Calculated properties

| compound | system | functional | remark | result |
|---|---|---|---|---|
| scandium-doped wurtzite GaN (50% of cation sites) with dopants only in alternate basal planes | Ga₂₄Sc₂₄N₄₈ cell at zero stress, uniform ferroelectric switching through the h-BN-like structure | HSE06 on r2SCAN+rVV10 geometries | - | calculated bandgap energy (at the transition state) 1.61 eV |
| wurtzite ZnO alloyed with Ca at 25% of the cation sites | film orientation (0001), 0% biaxial strain, Zn₃₆Ca₁₂O₄₈ simulation cell, one quasi-random structure | HSE06 on r2SCAN+rVV10 geometries | this method missed its lab check | calculated bandgap energy (counting any defect levels) 3.15 eV |
| polar o-ZrO₂ with 6.25% of the cations replaced by Sb and 1.56% of the O sites left vacant as compensation | no applied stress, one SQS realization with cell contents Zr₃₀Sb₂O₆₃ | HSE06 on r2SCAN+rVV10 geometries | not checked against measurements | calculated bandgap energy (counting any defect levels) 3.25 eV |
| polar orthorhombic (Pca21) Hf0.5Zr0.5O2 with Te on 6.25% of the cation sites | stress-free, one quasi-random Hf15Zr15Te2O64 cell | HSE06 | not checked against measurements | calculated bandgap energy (counting any defect levels) 4.59 eV |
| RP-structured Sr₂TiO₄ | (001) epitaxial film at a biaxial misfit strain of -0.5%, I4/mmm phase | HSE06 on r2SCAN+rVV10 geometries | not checked against measurements | calculated bandgap energy 3.59 eV |
| GaN with 2.08% cation-site B doping in the layered-hexagonal (h-BN-type) phase, layers held planar | no applied stress, one SQS realization with cell contents Ga₄₇BN₄₈ | r2SCAN+rVV10 | the same calculation in HSE06 missed its lab check | calculated bandgap energy (counting any defect levels) 2.00 eV |
| layered hexagonal Al₀.₇₅Sc₀.₂₅N (layers constrained to be planar) doped with 18.8% Ca on the cation sublattice and charge-compensated by 6.25% vacancies on the N sublattice | no applied stress, one SQS realization with cell contents Al₂₇Sc₁₂Ca₉N₄₅ | r2SCAN | the same calculation in HSE06 missed its lab check | calculated bandgap energy (counting any defect levels) 1.21 eV |
| wurtzite AlN alloyed with Ga at 8.33% of the cation sites | zero external stress, single Al₄₄Ga₄N₄₈ SQS cell, lowest-lying free (unconstrained) switching path found, 48-f.u. cell | HSE06 on r2SCAN+rVV10 geometries | - | calculated bandgap energy (at the transition state) 4.88 eV |
| TiO₂ anatase | pseudomorphic (100) layer, biaxial strain ε∥ = -3%, Imma | HSE06 on r2SCAN+rVV10 geometries | not checked against measurements; its symmetry isn't settled | calculated bandgap energy 3.67 eV |
| P21/c monoclinic phase of HfO₂ with Pb dopants at 6.25% of cation sites and charge-neutralizing O vacancies at 3.12% of sites | no applied stress, one SQS realization with cell contents Hf₃₀Pb₂O₆₂ | HSE06 | not checked against measurements | calculated bandgap energy (counting any defect levels) 4.10 eV |
| layered hexagonal (held flat) AlN with Mg on 16.7% of the cation sites and Ta on 8.33% of the cation sites | clamped to the wurtzite phase's (0001) plane at -1% biaxial strain, one quasi-random Al36Mg8Ta4N48 cell | r2SCAN+rVV10 | the same calculation in HSE06 missed its lab check | calculated bandgap energy (counting any defect levels) 0.76 eV |
| polar o-ZrO₂ with 6.25% of the cations replaced by Gd and 1.56% of the O sites left vacant as compensation | (001) film under -2% biaxial strain, one quasirandom Zr₃₀Gd₂O₆₃ supercell, lowest of the unconstrained polarization-reversal paths found, 32 f.u. reversed | HSE06 on r2SCAN+rVV10 geometries | 4f levels left out | calculated bandgap energy (at the transition state) 5.39 eV |
| wurtzite Al₀.₇₅Sc₀.₂₅N alloyed with In at 12.5% of the cation sites | no applied stress, one SQS realization with cell contents Al₃₀Sc₁₂In₆N₄₈ | HSE06 | this method missed its lab check | calculated bandgap energy (counting any defect levels) 4.19 eV |
| untwisted double-layer WS₂ with staggered AbA BcB stacking order | 0.5 GPa out-of-plane compression, bottom-to-top site notation, anions capitalized | rev-vdW-DF2 | not checked against measurements | calculated bandgap energy 1.38 eV |
| Sr-doped tetragonal (P42/nmc) Hf₀.₅Zr₀.₅O₂ with Sr on 3.12% of cation sites and compensating vacancies on 1.56% of O sites | no applied stress, one SQS realization with cell contents Zr₁₆Hf₁₅SrO₆₃ | HSE06 | not checked against measurements; the tetragonal cell is distorted, and is tetragonal only on average | calculated bandgap energy (counting any defect levels) 5.64 eV |
| polar o-Hf₀.₅Zr₀.₅O₂ with 6.25% of the cations replaced by Al and 1.56% of the O sites left vacant as compensation | (001) film under -1% biaxial strain, one quasirandom Hf₁₅Zr₁₅Al₂O₆₃ supercell, lowest of the unconstrained polarization-reversal paths found, 32 f.u. reversed | HSE06 on r2SCAN+rVV10 geometries | - | calculated bandgap energy (at the transition state) 5.12 eV |